Computed values

* (010) CoNi₂Se₄ surface (C2/m, monoclinic), thickness t = 9.0 Å: OFR2 (remark: doubtful: it includes the strain energy of another functional's geometry) surface energy per unit area 0.57 J/m2
* LaScNi₁₀ (Pmmm, orthorhombic), neutral V_Ni defect (site 5 of 5), 24 atoms/cell: WC D(E) averaged from about 0.4 eV below to about 0.4 eV above E_F 1.272 states/eV per atom, spin polarization near the Fermi level -26.76 %, net magnetic moment of the simulation cell (spin only) 4.806 μ_B, max. atomic spin moment m_s 0.370 μ_B
* PtN2 (Pa-3), Cr substituting for Pt, 1 in 8: PBEsol substitution energy -0.51 eV
* Hg₂Zn₅Se₂Te₅ (P1, triclinic), Al_Hg defect (next to 4 Te), site fraction 1/4: r2SCAN+SOC (remark: doubtful: it includes the strain energy of another functional's geometry) substitution energy 0.28 eV
* ordered In₀.₅Ga₀.₅S₀.₅Se₀.₅ (C2/m, monoclinic): DD-RSH-CAM calculated max. energy gap near E_F 2.098 eV, calculated E_LUMO − E_HOMO 2.098 eV
* Hf6InPb (P-6m2): SevenNet-0 (machine-learned potential) θ_D from the mean sound velocity 98.24 K
* EuZnSbF (P4/nmm, tetragonal): PBEsol lowest optical phonon frequency at Γ (imaginary shown as negative) 50.28 1/cm
* chalcopyrite ZnSiAs₂, Mn_Zn defect, site fraction 1/10: PBEsol net magnetic moment of the simulation cell (spin only) 5 μ_B, max. atomic spin moment m_s 3.954 μ_B
* Ca₄YSe₅ (I4/mmm, tetragonal): r²SCAN D(E) averaged from about 0.2 eV below to about 0.2 eV above E_F 0.166 states/eV per atom
* Zr₃GaC₂ (P6₃/mmc, hexagonal): LDA D(E) averaged from about 0.4 eV below to about 0.4 eV above E_F 0.303 states/eV per atom
* PtS2 (Fd-3m), (001) surface, 12.5 Å film: r²SCAN conduction band minimum below the vacuum level 5.47 eV
* Y₂FePt₃Ge₄ (P4̄m2, tetragonal), neutral Y_Pt defect (4-fold site), 30 atoms/cell: PBEsol D(E) averaged from about 0.4 eV below to about 0.4 eV above E_F 0.606 states/eV per atom, spin polarization near the Fermi level -20.95 %, max. atomic spin moment m_s 1.647 μ_B
* Ti4CrAlN2 (P-6m2), neutral Al vacancy, 32-atom cell: PBEsol D(E) averaged from about 0.4 eV below to about 0.4 eV above E_F 0.769 states/eV per atom, spin polarization near the Fermi level -5.48 %, net magnetic moment of the simulation cell (spin only) 12.46 μ_B, max. atomic spin moment m_s 2.296 μ_B
* ordered In₀.₅Al₀.₅As₀.₅Sb₀.₅ (P4̄m2, tetragonal), neutral Sb_Al defect, 32-atom host supercell, chemical potentials taken from the elemental phases: MS0 (remark: doubtful: it includes the strain energy of another functional's geometry) formation energy 2.20 eV
* UPd2S4 (C2/c), neutral S-on-Pd antisite, 28-atom cell: r²SCAN net magnetic moment of the simulation cell (spin only) 8 μ_B, max. atomic spin moment m_s 1.964 μ_B
* RbScS2 (R-3m), (11-20) surface, 9.5 Å film: r²SCAN conduction band minimum below the vacuum level 2.41 eV
* (101) La₃Ti₂N₆ surface (I4/mmm, tetragonal), thickness t = 7.7 Å: PBEsol D(E) averaged from about 0.2 eV below to about 0.2 eV above E_F 0.318 states/eV per atom
* (101̄0) Y₆GaAs₂ surface (P6̄2m, hexagonal), thickness t = 6.8 Å: PBEsol surface energy per unit area 0.93 J/m2
* LaRhGa (P63/mmc), (11-20) surface, 6.5 Å film: r2SCAN+SOC (remark: doubtful: the cell's symmetry or starting geometry may have kept it from a lower structure) D(E) averaged from about 0.2 eV below to about 0.2 eV above E_F 0.865 states/eV per atom
* Ti₂VSi₃ (Amm2, orthorhombic): r²SCAN unit cell dimension a 3.563 Å, unit-cell parameter b 3.741 Å, length of lattice vector c 12.47 Å
* TiNb4Mo5 (P4/mmm), (110) surface, 6.8 Å film: r²SCAN (remark: doubtful) D(E) averaged from about 0.2 eV below to about 0.2 eV above E_F 0.991 states/eV per atom
* (001) AuAlS₂ surface (C2/c, monoclinic), thickness t = 5.8 Å: PBEsol VBM depth below vacuum 5.90 eV
* Ca₂H₃Br (P3̄m1, trigonal), neutral V_Br defect, 54 atoms/cell: LDA net magnetic moment of the simulation cell (spin only) 1 μ_B, max. atomic spin moment m_s 0.090 μ_B
* L12 TiPd₃, Na_Ti defect, Na doping level: 11.1%: PBEsol (remark: doubtful: the average over energy may be far from the value at the Fermi level itself, and can even change the other way) D(E) averaged from about 0.4 eV below to about 0.4 eV above E_F 0.419 states/eV per atom